Computed values

(10-12)-oriented Ba(ClO<sub>4</sub>)<sub>2</sub>·3H<sub>2</sub>O surface (space group P6<sub>3</sub>/m), O (out of OH<sub>2</sub>) termination above OH (out of ClO<sub>3</sub>H), ClO<sub>2</sub> (out of ClO<sub>3</sub>H), O, 2 O, 2 H (out of OH<sub>2</sub>) and Cl, from the bulk band edges by r2SCAN -> electron affinity (EA) 2.06 eV
(11-20)-oriented AlFeF<sub>6</sub> surface (space group R-3), F termination above F, F and FeAl, from the bulk band edges by HSE06 -> electron affinity (EA) 7.30 eV
(10-4)-oriented PrKSiS<sub>4</sub> surface (space group P2<sub>1</sub>), K (out of K<sub>2</sub>Pr<sub>2</sub>Si<sub>2</sub>) termination above S, half a plane of K<sub>2</sub>Pr<sub>2</sub>Si<sub>2</sub>, 2 S, S, S, S, 2 S, KPr<sub>2</sub>Si<sub>2</sub> (out of K<sub>2</sub>Pr<sub>2</sub>Si<sub>2</sub>) and 2 S, from the bulk band edges by HSE06 (remark: 4f levels left out) -> electron affinity (EA) 1.11 eV
(001)-oriented BiYO<sub>3</sub> surface (space group Pnma), 2 O termination above O, from the bulk band edges by HSE06 -> electron affinity (EA) 1.31 eV
(001)-oriented W<sub>2</sub>BaTeO<sub>9</sub> surface (space group P2<sub>1</sub>), O termination above Te, from the bulk band edges by r2SCAN -> electron affinity (EA) 4.42 eV
BaCa6O(PO4)4 (space group R-3m), (11-26) surface, ending in half a plane of O over Ca, O, half a plane of O and O, from the bulk band edges by HSE06 -> electron affinity (EA) 0.93 eV
(10-10)-oriented Nb<sub>6</sub>Mn<sub>3</sub>O<sub>11</sub> surface (space group P-3m1), half a plane of O termination above MnO, from the bulk band edges by r2SCAN+U -> electron affinity (EA) 3.46 eV
tetragonal ZnK₃H₅ (space group I4/mcm), (110) surface, outermost layer K₂H₂, subsurface K, from the bulk band edges by HSE06 -> electron affinity (EA) 0.07 eV
(010)-oriented Sr<sub>3</sub>Ba<sub>2</sub>Sb<sub>4</sub> surface (space group P2<sub>1</sub>/c), Ba termination above Sr, from the bulk band edges by r2SCAN+rVV10 -> electron affinity (EA) 2.15 eV
Hg(OH)F (space group P212121), (100) surface, ending in half a plane of Hg over H, from the bulk band edges by HSE06 -> electron affinity (EA) 4.59 eV
(100)-oriented Zn<sub>2</sub>TeSe surface (space group P-4m2), ZnTe termination above ZnSe, from the bulk band edges by r2SCAN+rVV10 -> electron affinity (EA) 4.09 eV
(100)-oriented Ga<sub>3</sub>Ir surface (space group P4<sub>2</sub>/mnm), 2 Ga termination above 2 Ga and Ir, from the bulk band edges by r2SCAN -> electron affinity (EA) 4.32 eV
Ag2Cu2O3 (space group I41/amd), (101) surface, ending in O over Ag3Cu, from the bulk band edges by r2SCAN -> electron affinity (EA) 4.14 eV
(101)-oriented ZnLaSbO surface (space group P4/nmm), Sb termination above ZnO, from the bulk band edges by HSE06 -> electron affinity (EA) 3.84 eV
(20-1)-oriented Ba<sub>2</sub>VO<sub>9</sub>P<sub>2</sub> surface (space group C2/c), half a plane of Ba<sub>2</sub>O<sub>2</sub> termination above OP, 2 O, VO, 2 O, OP, Ba<sub>2</sub>O<sub>2</sub> and OP, from the bulk band edges by r2SCAN+U -> electron affinity (EA) 2.54 eV
(11-1)-oriented Ga<sub>2</sub>Cu<sub>2</sub>Se<sub>3</sub>S surface (space group C2), CuGaSeS termination above GaSe<sub>2</sub>, from the bulk band edges by r2SCAN -> electron affinity (EA) 4.42 eV
(101)-oriented tetragonal yttrium oxide fluoride surface, F termination above O, from the bulk band edges by HSE06 -> electron affinity (EA) -0.89 eV
(100)-oriented NiZnP<sub>4</sub>O<sub>12</sub> surface (space group C2/c), O termination above O and O, from the bulk band edges by r2SCAN+U -> electron affinity (EA) 4.26 eV
HgCdTe2 (space group R3m), (10-14) surface, ending in half a plane of HgCd over 2 Te, from the bulk band edges by HSE06 -> electron affinity (EA) 4.69 eV
(103)-oriented CdAg<sub>2</sub>GeS<sub>4</sub> surface (space group I-42m), S termination above Ge, from the bulk band edges by HSE06 -> electron affinity (EA) 4.65 eV
cesium tetrachloroaurate(III) (space group C2/c), (001)-oriented surface, half a plane of Cs termination above Cl, from the bulk band edges by r2SCAN+rVV10 -> electron affinity (EA) 4.48 eV
(22-1)-oriented YAgC<sub>2</sub>O<sub>6</sub> surface (space group C2/c), O termination above O and 2 O, from the bulk band edges by r2SCAN -> electron affinity (EA) 3.07 eV
(001)-oriented SnHf<sub>3</sub>O<sub>8</sub> surface (space group P2), 2 O termination above HfSn, from the bulk band edges by r2SCAN -> electron affinity (EA) 3.20 eV
(100)-oriented calcium selenate surface (space group Cmce), O termination above CaSeO<sub>2</sub>, from the bulk band edges by r2SCAN -> electron affinity (EA) 3.65 eV